DFT results

CsHf2(AsO4)3 in R-3c; DFT-r2SCAN; strongest infrared line: 819 cm-1; strongest infrared line's intensity: 5810 km/mol; total infrared intensity: 16230 km/mol; highest polar longitudinal frequency: 1003 cm-1
Pd5ZnSe in P4/mmm; DFT-r2SCAN; resistivity rise at 300 K: 0.35 % per K; resistivity at 77 K: 5.8 μΩ cm; resistivity of 8nm wire along best of three axes at 300 K: 47 μΩ cm; current weighted mean free path at 300 K: 12 nm; Drude lifetime at 300 K: 19 fs; electronic thermal conductivity by Wiedemann Franz at 300 K: 25 W/(m K)
Fe2Al9Si4O24 in C2/m; r²SCAN+U (remark: has imaginary modes; without LO-TO splitting); highest zone-center phonon frequency: 1002 cm-1
BaMgAsF in P4/nmm; DFT-r2SCAN (remark: without LO-TO splitting); highest zone-center phonon frequency: 321 cm-1
VO2(M1) in P21/c, O 1s core level; r²SCAN+U; binding energy from the valence band top: 528.73 eV
MnGaAlSe4 in I-4; r²SCAN+rVV10 and HSE06; electronic permittivity: 5.81; ionic permittivity: 2.62; refractive index: 2.41; birefringence: 0.009; reflectance below the gap: 0.171; electronic polarisability: 25.4 Å³ per formula unit
Mn3V2O8 in Cmce, at 600 K; r²SCAN+U; median free path (heat carriers): 15 nm; median speed (heat carriers): 3.1 km/s; median lifetime (heat carriers): 4.3 ps
BaSrMgTeO6 in F-43m; DFT-r2SCAN (remark: signs depend on the cell's orientation); piezoelectric strain coefficient (d14): -3.0 pC/N